Calculated properties

[DFT (PBEsol)] rhombohedral AsLa2Sb (space group R-3m): mean atomic volume = 30.9 Å^3/atom
[r2SCAN meta-GGA] tetragonal Ag3Y2 (space group I4/mmm), on the lattice of Sc2Ag3: mean distance to the closest neighbouring atom = 2.894 Å, ⟨d⟩ from the Y site to its 14 NNs = 3.136 Å
[DFT (PBEsol)] B20 NiSi (space group P213), -2% biaxial strain in the (001) plane: calculated electronic band gap = 0.00 eV; vs measured: unstrained NiSi (Pnma): band gap 0 eV (metallic, no gap)
[optB88-vdW] Ca3Sb2S4Te2 (space group R-3m): calculated electronic band gap = 1.08 eV